Calculated properties

Ga<sub>6</sub>N<sub>5</sub>P [P3m1]; GFN1-xTB (tight binding); polycrystalline shear modulus in the Voigt-Reuss-Hill approximation 41.91 GPa; modulus of elasticity (Hill average) 108.0 GPa; elastic tensor component C<sub>11</sub> 143.7 GPa; elastic tensor component C<sub>12</sub> 55.53 GPa; elastic tensor component C<sub>13</sub> 48.23 GPa; elastic tensor component C<sub>33</sub> 176.4 GPa